{"formula": "Zr₁₀ZnCdPb₆", "sg": "P3̄1m", "xc": "BEEF-vdW", "mean density of states in a window of roughly ±0.4 eV centred on EF [states/eV per atom]": 0.791, "mixing enthalpy with respect to P63/mcm Zr₅CdPb₃ and P63/mcm Zr₅ZnPb₃ [meV/atom]": 3.345}